Simulation summary

Within r²SCAN, orthorhombic BeHg₃S₂Se₂ (Fmm2) (+1% equibiaxial strain in (001)) is found to have a min. optical phonon freq. at Γ (imag. as negative) of 22.15 cm-1.
tetragonal Hf-Ir-Au compound Hf₄IrAu (P4/mmm) was studied in HSE06, where its min. optical phonon freq. at Γ (imag. as negative) equals 63.61 cm-1.
Within HSE06+D3(BJ), trigonal ordered In₀.₂₅Ga₀.₇₅Se₀.₈₇₅S₀.₁₂₅ (P3m1) (+1% equibiaxial strain in (0001)) is found to have a min. optical phonon freq. at Γ (imag. as negative) of 14.13 cm-1.
Cd3Pt4Al (I4/mmm) was studied in PET-OMAD-S (machine-learned potential), where its min. optical phonon freq. at Γ (imag. as negative) equals 66.08 cm-1.
A15 AuV₃ (Pm3̄n) (-2.4% equibiaxial strain in (001)) was studied in HSE06, where its min. optical phonon freq. at Γ (imag. as negative) equals 76.25 cm-1.
InAl2AsBi2 (P3m1) (on the lattice of InAl2AsSb2) was studied in PET-MAD-S 1.6 (machine-learned potential), where its min. optical phonon freq. at Γ (imag. as negative) equals 26.91 cm-1.
Na2HgBr2I2 (P1) was studied in r²SCAN, where its min. optical phonon freq. at Γ (imag. as negative) equals 25.31 cm-1.
Within r²SCAN, Ba2Bi3 (Immm) (-2% biaxial strain in the (001) plane) is found to have a min. optical phonon freq. at Γ (imag. as negative) of 39.84 cm-1.
Within r²SCAN, tetragonal ordered Hf₀.₅Ti₀.₅Al (P4/mmm) (+4.5% shear deformation between [001] and [110]) is found to have a min. optical phonon freq. at Γ (imag. as negative) of 208.9 cm-1.
SiO2 (P6322) (+0.8% uniaxial strain along [0001]) was studied in non-SCC DFTB (tight binding), where its min. optical phonon freq. at Γ (imag. as negative) equals 22.05 cm-1.
monoclinic BaCuSbSe₃ (P2₁/m) was studied in PET-MAD-S 1.6 (machine-learned potential), where its min. optical phonon freq. at Γ (imag. as negative) equals 30.72 cm-1.
Cs4AuCuAs2 (C2/m) (at 6 GPa) was studied in r²SCAN, where its min. optical phonon freq. at Γ (imag. as negative) equals 51.18 cm-1.
Within r²SCAN, tetragonal Fe-Pt compound FePt (P4/mmm) (with the lattice vectors of TaPt) is found to have a min. optical phonon freq. at Γ (imag. as negative) of 96.47 cm-1.
Sr2CaRuS6 (I4/m) was studied in r²SCAN, where its min. optical phonon freq. at Γ (imag. as negative) equals -62.23 cm-1.
tetragonal ordered In₀.₅Ga₀.₅As₀.₅Sb₀.₅ (P4̄m2) was studied in PET-OMat-S (machine-learned potential), where its min. optical phonon freq. at Γ (imag. as negative) equals 41.61 cm-1.
Within r²SCAN, triclinic silver zinc iodide AgZn₂I₅ (P1) (under 3 GPa pressure) is found to have a min. optical phonon freq. at Γ (imag. as negative) of 26.36 cm-1, a mean high-frequency relative permittivity of 5.093 and an orientationally averaged refractive index in the long-wavelength limit of 2.257.
orthorhombic Ta-Al compound Ta₇Al (Cmmm) was studied in PBEsol, where its min. optical phonon freq. at Γ (imag. as negative) equals 83.40 cm-1, its λ_e-ph equals 1.000 and its electron mean free path (EMFP) at 300 K equals 1.973 nm.
Within r²SCAN, monoclinic Ni-Cu-Zn compound Ni₂CuZn (C2/m) is found to have a min. optical phonon freq. at Γ (imag. as negative) of 129.7 cm-1.
orthorhombic niobium titanium silicide NbTiSi (Fmmm) was studied in PET-OMat-S (machine-learned potential), where its min. optical phonon freq. at Γ (imag. as negative) equals 147.4 cm-1.
Within HSE06, CaScTiPt2 (I-4m2) is found to have a min. optical phonon freq. at Γ (imag. as negative) of 98.25 cm-1.
MgHg6Se5Te2 (R3m) (-0.8% biaxial strain in the (0001) plane) was studied in r²SCAN, where its min. optical phonon freq. at Γ (imag. as negative) equals 13.33 cm-1.
Within r2SCAN+D3(BJ), monoclinic ordered Hf₀.₅Zr₀.₅S₁.₅Te₀.₅ (Cm) (under biaxial strain of +1.5% in the (100) plane, other dimensions fixed) is found to have a min. optical phonon freq. at Γ (imag. as negative) of 62.45 cm-1.
orthorhombic Ta-Ru-Al compound Ta₃Ru₄Al (Cmmm) was studied in SevenNet-0 (machine-learned potential), where its min. optical phonon freq. at Γ (imag. as negative) equals 61.93 cm-1.
monoclinic BrH₄ILiNaO₂ (Pm) (under 4 GPa pressure) was studied in r²SCAN, where its min. optical phonon freq. at Γ (imag. as negative) equals 74.53 cm-1, its mean high-frequency relative permittivity equals 2.974 and its orientationally averaged refractive index in the long-wavelength limit equals 1.724.
NaCl-type InSe (uniaxially strained by +3% along [001], zero transverse strain) was studied in rev-vdW-DF2, where its min. optical phonon freq. at Γ (imag. as negative) equals 55.38 cm-1.
Within PBEsol, La2Br4ICl (Amm2) (+2.4% shear strain between [010] and [100]) is found to have a min. optical phonon freq. at Γ (imag. as negative) of 49.31 cm-1, a mean high-frequency relative permittivity of 4.419 and an orientationally averaged refractive index in the long-wavelength limit of 2.102.
Within PET-OMat-S (machine-learned potential), trigonal Al₂AsBi₃Ga₂ (P3m1) (with the lattice vectors of Ga₂Al₂AsSb₃) is found to have a min. optical phonon freq. at Γ (imag. as negative) of 21.13 cm-1.
Ga4SnBi2Se (I-42m) was studied in LDA, where its min. optical phonon freq. at Γ (imag. as negative) equals 42.24 cm-1.
Ca4Pd4ZnAg (C2/m) was studied in PET-OMat-S (machine-learned potential), where its min. optical phonon freq. at Γ (imag. as negative) equals 57.01 cm-1.
cubic Ti-Au-In compound TiAuIn (F4̄3m) was studied in WC, where its min. optical phonon freq. at Γ (imag. as negative) equals 173.3 cm-1.
triclinic zinc cadmium aluminum sulfide ZnCd₂Al₂S₆ (P1) (with the lattice vectors of ZnCd₂Al₂Se₆) was studied in PBEsol, where its min. optical phonon freq. at Γ (imag. as negative) equals 51.47 cm-1, its mean high-frequency relative permittivity equals 5.258 and its orientationally averaged refractive index in the long-wavelength limit equals 2.293.
TaPd2Ni (P4/mmm) (-3.6% biaxial strain in the (001) plane) was studied in r²SCAN, where its min. optical phonon freq. at Γ (imag. as negative) equals 95.57 cm-1.